DFT results

When rhombohedral WLiNa2O3F3 (R3) is calculated with HSE (remark: doubtful: it includes the strain energy of another functional's geometry), the energy relative to the composition-weighted average of Na3WO3F3 and Li3WO3F3 in their R3 forms is 7.459 meV/atom.